First-principles data

Q: What does hybrid DFT (HSE06) give for interstitial argon (Ar_i) in sphalerite zinc telluride?
A: The distance from the Ar atom to its nearest neighbour, Zn (charge 0) is 2.76 Å.